When neutral antisite Ti on the Hf sublattice (site 1 of 2) in Pb₃Hf₂TiO₉ in P3m1 (calculated in a cell of 30 atoms) is calculated with GGA-PBEsol, the calculated widest gap near the Fermi level is 2.533 eV and the calculated gap between filled and empty levels is 2.533 eV.

We ran r²SCAN on the V₄SiSe₈(001) surface in F-43m (10.0 Å thin film) and found that its calculated band gap is 0.00 eV.

When Cd₂Hg₂SSe₃ in Amm2 is calculated with r²SCAN, the shear modulus (Hill average) is 14.61 GPa, the Young's modulus (Hill average) is 40.13 GPa, the energy of mixing from Cd4SSe3 and Hg4SSe3 in the Amm2 structure is 4.594 meV/atom, the Poisson's ratio (Hill average) is 0.373, the longitudinal speed of sound in a polycrystal is 3.323 km/s and the transverse speed of sound in a polycrystal is 1.494 km/s.

When Co substituting for Ge in Y2GeO5 in C2/c (1 in 4) is calculated with r²SCAN, the substitution energy is 3.24 eV.

When a neutral Sc interstitial in Sc3GaAl4N8 in Cm (32-atom cell, from the pure elements) is calculated with HSE (remark: doubtful: it includes the strain energy of another functional's geometry), the defect formation energy is 5.47 eV.

When Ti₈Al in I4/mmm is calculated with GGA-PBEsol, the density of states within about 0.4 eV of the Fermi level is 1.328 states/eV per atom.

We ran BEEF-vdW on a substitutional Re impurity at the Zr site in barium zirconate (BaZrO₃) in I4/mcm (1 out of 6) (remark: doubtful: it includes the strain energy of another functional's geometry) and found that its substitution energy is 6.70 eV.

When HfZrN₂ in P6₃/mmc is calculated with GGA-PBEsol, the lowest optical phonon at the zone centre (negative if imaginary) is 82.89 cm⁻¹.

We ran r²SCAN on Ba₂Sr₂Bi₂S in I4/mmm (remark: doubtful: the cell and its end members may not have kept one structure) and found that its energy of mixing from Sr4Bi2S and Ba4Bi2S in the I4/mmm structure is -79.94 meV/atom.

We ran mBEEF on the InGa₃P₃Sb(11-20) surface in P3m1 (6.0 Å thin film) and found that its electron affinity is 4.55 eV.

When Hg₂Ge₂PAs₃ in C2 is calculated with SOGGA11, the energy of formation is 0.08 eV/atom.

We ran r²SCAN on neutral antisite Zn on the Se sublattice (site 3 of 3) in ZnAl₂Se₃Te in P1 (calculated in a cell of 35 atoms) and found that its calculated widest gap near the Fermi level is 1.322 eV and its calculated gap between filled and empty levels is 1.322 eV.